Simulation summary

Formula  Case  Theory  Remark  Quadrupole coupling C_Q of ⁶⁷Zn [MHz]  Field-gradient asymmetry η
non-crystalline InGaZnO4 formed by cooling at 3 kelvin per picosecond  Zn atom (bonded to 4 O; 3.09 Å from the defect) at an O vacancy (charge +2; the missing O was bonded to 1 In and 2 Ga; nearest metals Ga at 2.4 Å, Zn at 2.7 Å, Ga at 2.7 Å, In at 2.8 Å and Zn at 2.8 Å)  r2SCAN  such values missed their lab check; a learned potential made the glass  33.5  0.81